DFT results

Formula; Symmetry; System; Method; Remark; Result
Al-Sb bond breaking by H3PO4(aq) in AlSb modeled as an AlCl2(H2O)-SbH2 cluster; -; pathway with the entering group first bound to the metal, at 1 M etchant with 3 more explicit waters; r2SCAN-D4/SMD//B3LYP-D4; "this method missed its lab check; the change with temperature is unreliable; the metal has fewer neighbors than in many solids, so may react far more easily than its film; the metal may hold too few waters; ωB97M-V's barriers on metals are below measured ones"; "base-10 logarithm of the per-bond Eyring rate in s⁻¹ at 80 °C and an etchant concentration of 1 mol L⁻¹ 7.7; base-10 logarithm of the per-bond Eyring rate in s⁻¹ at 160 °C and an etchant concentration of 1 mol L⁻¹ 7.3"
CHCHN adsorbate on a Ni/Si-terminated NiSi(010) slab (bulk axes b < a < c); -; -; optB88-vdW//rev-vdW-DF2; the same calculation in rev-vdW-DF2 missed its lab check; formation energy w.r.t. CH4(g) + NH3(g) + H2(g) 2.01 eV
HfO2; Pca21; Ti on Hf's site next to Zr on Hf's site, charge -2, spin 1, about C1 symmetry, nucleus: O with 3 Hf at 2.11 to 2.17 Å and 1 Ti at 2.19 Å, 2.19 Å from the atom with the most spin; HSE06; the electron may be partly the host's own; "isotropic part of the ¹⁷O hyperfine tensor 2.19 MHz; anisotropic part b of the ¹⁷O hyperfine interaction (A∥ = a_iso + 2b) 0.49 MHz; electric quadrupole interaction constant eQV_zz/h of O-17 -1.41 MHz; asymmetry parameter η 0.53; atomic spin population (Voronoi partitioning) 0.031 electrons; PAW-sphere s spin population of the atom -0.001 electrons"
H atom transfer from adsorbed CH3CH2CH3 to the Al-terminated NiAl(100) surface, leaving CH3CHCH3*; -; -; RPBE//rev-vdW-DF2; not checked against measurements; reaction energy with each species adsorbed separately -0.24 eV